Task: estimate the r2SCAN meta-GGA result for a (101̄1)-oriented Er₅Ge₃N surface in #193.
Answer: E_surf 1.40 J/m^2

Task: estimate the HSE06 hybrid DFT result for K₄UO₅ in #87.
Answer: calculated electronic band gap 4.25 eV

Q: What does r2SCAN meta-GGA give for a (110)-oriented Er₃Ni₆Si₂ surface in #229 (ISPIN = 1)?
A: The E_surf is 1.76 J/m^2.

Task: estimate the r2SCAN+rVV10 result for a neutral Te vacancy defect in chalcopyrite silver indium telluride (tellurium chemical potential at its upper limit).
Answer: defect formation energy 2.15 eV

Q: What does r2SCAN meta-GGA give for ScHfSb in I4/mmm?
A: The formation energy is -0.74 eV/atom.

Q: What does r2SCAN+rVV10 give for Ag₃BiTe₄ in #160?
A: The atomic volume is 31.3 Å3/atom.

Task: estimate the HSE06 hybrid DFT result for BaAgSeF in #129.
Answer: calculated lowest direct bandgap 2.33 eV

Q: What does r2SCAN meta-GGA give for a neutral Cu vacancy defect in Cu₂MgSiS₄ in #121 (copper chemical potential at its upper limit)?
A: The defect formation energy is 0.68 eV.

Task: estimate the HSE06 hybrid DFT result for Li₂PdF₆ in #136.
Answer: calculated electronic band gap 4.29 eV

Q: What does r2SCAN+rVV10 give for CsAlTe₃ in #14?
A: The modulus of rigidity (G) is 6 GPa and the Young's modulus of elasticity is 15 GPa.

Task: estimate the r2SCAN meta-GGA result for the (10-12) surface of LiMgPt2Al2 in P-3m1.
Answer: E_surf 1.28 J/m^2

Task: estimate the r2SCAN meta-GGA result for a (001)-oriented Zr₂Te surface in #12 (remark: on (001), next to Zr).
Answer: Ea(H₂O* dissociation, r2SCAN) 0.60 eV, r²SCAN co-adsorption energy of adjacent H₂O fragments -2.05 eV and TS energy for H₂O bond scission calculated with the r2SCAN meta-GGA -0.169 eV

Task: estimate the r2SCAN meta-GGA result for a (011̄1)-oriented Sr₂₄Hf₅TiO₃₆ surface in #147.
Answer: E_surf 1.02 J/m^2

Q: What does r2SCAN+rVV10 give for the (041) surface of HoIn15Sb16 in Cm?
A: The E_surf is 0.49 J/m^2.

Q: What does r2SCAN meta-GGA give for ScSe₂ in #12?
A: The total magnetic moment per atom is 0.00 μ_B/atom.

Task: estimate the r2SCAN meta-GGA result for a (103)-oriented famatinite-type InGa₃P₄ surface.
Answer: E_surf 0.99 J/m^2

Task: estimate the r2SCAN meta-GGA result for Lu₃Ni₆Si₂ in #229.
Answer: total magnetic moment per atom 0.00 μ_B/atom

Task: estimate the r2SCAN meta-GGA result for Sc4Zr3O12 in R-3.
Answer: total magnetic moment per atom 0.00 μ_B/atom

Task: estimate the PET-MAD, on structures that it relaxed and DFT didn't result for the (100) surface of Sc3ZrO in P4/mmm (remark: on the ScZr side of (100), next to Sc and Zr).
Answer: ΔE‡(NH₃* dissociation, MLIP//MLIP) 0.65 eV, energy of the NH₃ dissociation transition state, optimised and evaluated with a machine-learned interatomic potential -0.298 eV and co-adsorption energy of neighbouring NH₃ fragments from a machine-learning interatomic potential at its own optimised geometries -2.54 eV

Q: What does DFT (PBEsol) give for a neutral N vacancy defect in La₃Ir₂B₂N₃ in #139?
A: The change in total cell magnetization due to one vacancy is 0.81 μB.

Task: estimate the the study of a defect (r2SCAN+rVV10, against HSE06's band edges) result for a Zn interstitial in MgHg₂Te₃ in #9.
Answer: defect formation energy at mid-gap under the most favorable growth conditions 1.08 eV and interstitial E_f at EF = Eg/2 (elemental chemical potential) 0.33 eV

Q: What does r2SCAN meta-GGA give for a (111)-oriented GaAl₃ surface in #221?
A: The E_ads(F) from r2SCAN is -1.505 eV.

Q: What does r2SCAN meta-GGA give for a (211)-oriented Ti₄TaAl₃ surface in #140?
A: The vacuum work function is 3.63 eV.

Task: estimate the r2SCAN+rVV10 result for the (20-21) surface of Ti2GaN in P63/mmc.
Answer: E_surf 2.16 J/m^2

Task: estimate the r2SCAN meta-GGA result for a (145̄0)-oriented Lu₃Pt₄ surface in #148.
Answer: vacuum work function 3.91 eV

Q: What does DFT (PBEsol) give for Rb3Pt4Tl4 in I-43m?
A: The modulus of rigidity (G) is 22 GPa and the Young's modulus of elasticity is 59 GPa.

Q: What does r2SCAN meta-GGA give for hexagonal osmium monoboride?
A: The formation energy is -0.26 eV/atom.

Task: estimate the HSE06 hybrid DFT result for GaNbO3 in C2/m.
Answer: calculated lowest direct bandgap 2.82 eV, calculated band gap including spin-orbit coupling 2.57 eV, density ρ 4.01 g/cm³ and formation energy ΔEcp relative to the most competing phases 157 meV per atom

Q: What does DFT (PBEsol) give for L12 Ni₃Ge in #221?
A: The density ρ is 9.43 g/cm³, the formation energy ΔEcp relative to the most competing phases is -50 meV per atom and the N(EF) is 0.51 per eV per atom.

Task: estimate the a calculation of effective masses (r2SCAN on HSE06's structure, without spin-orbit coupling) result for K₃CuS₂ in #167.
Answer: energy separation between the highest and second-highest valence bands at the VBM k-point 0.04 eV

Task: estimate the r2SCAN+rVV10 result for Tl₂ZrTe₃ in #11.
Answer: bulk elastic modulus 29 GPa

Q: What does r2SCAN+rVV10 give for the (001) surface of alpha'-Sr2SiO4 in Pnma?
A: The E_surf is 1.00 J/m^2.